Computed values

DFT (LDA) run on Mg3CuO4 [Pm-3m], +1% biaxial strain in the (001) plane, other dimensions held finished: mean density of states in a window of roughly ±0.2 eV centred on EF = 0.173 states/eV per atom
DFT-r2SCAN run on In2AuCu2 [P3m1, no. 156], constrained to the Ni2AuIn2 lattice finished: mean density of states in a window of roughly ±0.2 eV centred on EF = 0.230 states/eV per atom
DFT-PBEsol run on Pd3Ni5 [I4/mmm, no. 139], +1% biaxial strain parallel to (001), zero out-of-plane strain finished: mean density of states in a window of roughly ±0.2 eV centred on EF = 1.729 states/eV per atom, spin polarisation near the Fermi level = -79.73 %, maximum local spin moment = 0.816 Bohr magnetons
DFT-r2SCAN run on TaNbC2 [P4/mmm, no. 123], constrained to the ZrTaC2 lattice finished: mean density of states in a window of roughly ±0.2 eV centred on EF = 0.350 states/eV per atom, average vF = 8.480 10⁵ m/s, Voigt–Reuss–Hill shear modulus = 186.7 GPa, isotropic Young's modulus in the Voigt–Reuss–Hill (VRH) scheme = 444.9 GPa, C11 = 478.9 GPa, C12 = 126.3 GPa
DFT-PBE run on NiPd5Ge3 [Amm2, no. 38], [010] axis strained uniaxially by +2.4% finished: mean density of states in a window of roughly ±0.2 eV centred on EF = 0.237 states/eV per atom
DFT-PBEsol run on TaNbB2 [P4/mmm, no. 123], constrained to the NbTaC2 lattice finished: mean density of states in a window of roughly ±0.2 eV centred on EF = 0.193 states/eV per atom, average vF = 5.880 10⁵ m/s
DFT-PBEsol run on CdCu [Pm-3m, no. 221], +1% equibiaxial strain in (001) finished: mean density of states in a window of roughly ±0.2 eV centred on EF = 0.257 states/eV per atom, average vF = 14.01 10⁵ m/s, ⟨σ∥⟩ (tension positive) = 0.686 GPa
DFT-r2SCAN run on Ni3PtSiGe3 [Pm, no. 6] finished: mean density of states in a window of roughly ±0.2 eV centred on EF = 0.291 states/eV per atom
DFT-PBE run on FeGeSi [Ima2, no. 46], shear strain of +3.6% between the [001] and [100] directions finished: mean density of states in a window of roughly ±0.2 eV centred on EF = 0.440 states/eV per atom, spin polarisation near the Fermi level = -25.91 %, maximum local spin moment = 1.132 Bohr magnetons, strain-induced change in total energy = 3.733 meV per atom, tangential stress = 2.516 GPa
DFT (LDA) run on NiPdPt2Co2 [C2/m, no. 12], +1% equibiaxial strain in (001) finished: mean density of states in a window of roughly ±0.2 eV centred on EF = 1.145 states/eV per atom, spin polarisation near the Fermi level = -60.02 %, maximum local spin moment = 1.979 Bohr magnetons
DFT-PBEsol run on CoTe [P63/mmc, no. 194] finished: mean density of states in a window of roughly ±0.2 eV centred on EF = 0.763 states/eV per atom, average vF = 3.742 10⁵ m/s
DFT-PBE run on Pt2Co3Mn3 [P4mm, no. 99], [110] axis strained by +2.4%, remaining dimensions unchanged (remark: not the ground state) finished: mean density of states in a window of roughly ±0.2 eV centred on EF = 0.909 states/eV per atom, spin polarisation near the Fermi level = -39.30 %, maximum local spin moment = 3.558 Bohr magnetons, strain-induced change in total energy = 6.002 meV per atom, uniaxial stress (tension positive) = 5.611 GPa